According to r²SCAN, the barium–strontium anti-site defect pair in BaSr3Ti4O12 (I4mm, no. 107) (charge: 0) has an E_f (close antisite pair) of -0.02 eV.
According to r²SCAN, the aluminum–tantalum anti-site defect pair in Ta4AlC3 MAX phase (charge: 0) has an E_f (close antisite pair) of 2.54 eV.
At the r²SCAN level, the gold–zinc anti-site defect pair in gamma2-AuZn3 (charge: 0) shows an E_f (close antisite pair) of 0.39 eV.
According to r²SCAN, Au and Sn on each other's sites in half-Heusler ScAuSn (F-43m) (charge: 0) has an E_f (close antisite pair) of 2.98 eV.
According to r²SCAN, the osmium–zirconium anti-site defect pair in ZrOsP (P-62m, no. 189) (charge: 0) has an E_f (close antisite pair) of 3.29 eV.
At the r²SCAN level, the nickel–titanium anti-site defect pair in eta-TiNi3 (P6_3/mmc, no. 194) (charge: 0) shows an E_f (close antisite pair) of 2.48 eV.
According to r²SCAN, the copper–zinc anti-site defect pair in CuZn2AlSe4 (I-42m, no. 121) (charge: 0) has an E_f (close antisite pair) of 0.28 eV.
At the r²SCAN level, the cobalt–gallium anti-site defect pair in CoGa3 (P4_2/mnm, no. 136) (charge: 0) shows an E_f (close antisite pair) of 2.31 eV.